First-principles data

compound; space group; method; mean electron effective mass [m_e]
SmCuOTe; P4/nmm; r²SCAN; 0.93
MgFeCr4O8; Cm; r2SCAN+U; 0.98
AlTaVO6; P42nm; r2SCAN+U; 12.00
MgMnUO6; P42nm; r2SCAN+U; 7.10